Calculated properties

Q: What does r²SCAN+rVV10 give for triclinic (H3O)TcO4 (space group P1, #1)?
A: The electron DOS effective mass is 4.7 m_0, the electron effective density of states (Nc) at room temperature is 2.5e+20 per cm³, the energy separation to the next conduction band is 0.02 eV, the m_h is 6.0 m_0, the valence-band density-of-states effective mass is 6.2 m_0 and the 300 K effective density of valence-band states N_V is 3.8e+20 per cm³.

Q: What does r²SCAN give for hexagonal CaHgSn (space group P63/mmc, #194)?
A: The NN Hg–Sn separation is 2.77 Å and the NN Ca–Hg separation is 3.46 Å.

Q: What does r²SCAN+rVV10 give for monoclinic Na2ThTe3 (space group C2/m, #12)?
A: The effective mass of holes at 7° to the ab-plane normal is 0.86 m_0, the effective mass of holes at 7° to the a-axis is 1.8 m_0 and the hole effective mass along b is 2.4 m_0.

Q: What does r²SCAN give for tetragonal NbO2 (space group I41/amd, #141)?
A: The reflectivity at 450 nm is 19 %, the reflectivity at 550 nm is 59 %, the reflectivity at 633 nm is 72 % and the reflectivity at 650 nm is 73 %.

Task: estimate the r²SCAN result for tetragonal tungsten bronze Ba3ZrTa4O15.
Answer: energy above the hull (EAH) 21 meV per atom, cohesive energy 7.08 eV/atom, theoretical density 7.54 g/cm^3 and SOC-corrected formation energy -3.331 eV/atom

Q: What does r²SCAN+rVV10 give for tetragonal CsAmTe4 (space group P4/nbm, #125)?
A: The normalized first moment of the occupied Te 5s projected density of states about E_F is -10.78 eV, the 5p-projected electron count per Te site in the occupied bands is 4.3 and the normalized first moment of the occupied Te 5p projected density of states about E_F is -2.29 eV.

Task: estimate the r²SCAN result for MgNi2RhB (space group P4/mmm).
Answer: interband contribution to ε_2 at 3 eV 8.3 and interband contribution to ε_2 at 5 eV 5.1

Task: estimate the r²SCAN result for La7Sn3 (space group C2/m).
Answer: interband contribution to ε_2 at 0.5 eV 74, interband contribution to ε_2 at 0.75 eV 47, interband contribution to ε_2 at 1 eV 31, interband contribution to ε_2 at 1.25 eV 26, interband contribution to ε_2 at 1.5 eV 24 and interband contribution to ε_2 at 2 eV 21

Task: estimate the r²SCAN result for tetragonal Ti2NbAl5 (space group I4/mmm, #139).
Answer: interband contribution to ε_2 at 0.5 eV 53, interband contribution to ε_2 at 0.75 eV 27, interband contribution to ε_2 at 1 eV 26, interband contribution to ε_2 at 1.25 eV 22, interband contribution to ε_2 at 1.5 eV 25 and interband contribution to ε_2 at 2 eV 26

Q: What does r²SCAN+rVV10 give for CoMnSe2 (space group P-4m2)?
A: The K/G is 1.58, the longitudinal sound velocity v_L is 2.90 km/s, the shear wave velocity is 1.70 km/s, the mean sound speed is 1.88 km/s, the Debye temperature θ_D is 200 K and the minimum lattice thermal conductivity is 0.45 W/m·K.

Q: What does r²SCAN+rVV10 give for monoclinic Y6AuTe5 (space group C2/m, #12)?
A: The unscreened intraband plasma energy is 2.39 eV, the minimum unscreened plasma energy over polarizations is 2.25 eV, the ħω of the lowest plasmon is 15.44 eV, the α_s (opaque sample) is 61 %, the T_lum (film thickness 10 nm) is 56 % and the energy width ΔE of the hyperbolic window is 0.00 eV.

Task: estimate the HSE result for rhombohedral SrPo(BO3)2 (space group R-3, #148).
Answer: calculated band gap 4.9 eV

Q: What does r²SCAN give for tetragonal Ba2Au3InGe4 (space group P-4m2, #115)?
A: The calculated E_g (with SOC) is 0.00 eV.

Task: estimate the r²SCAN result for orthorhombic TiNbZnIn (space group Pmmm, #47).
Answer: E_f -0.2 eV/atom

Task: estimate the r²SCAN result for monoclinic Na2Pt3O8 (space group C2/m, #12).
Answer: magnetization 0.14 T

Q: What does r²SCAN+rVV10 give for Rb2NdYS4 (space group P2/m)?
A: The electron DOS effective mass is 1.2 m_0, the electron effective density of states (Nc) at room temperature is 3.2e+19 per cm³, the energy separation to the next conduction band is 0.01 eV, the m_h is 0.92 m_0, the valence-band density-of-states effective mass is 1.8 m_0 and the 300 K effective density of valence-band states N_V is 5.8e+19 per cm³.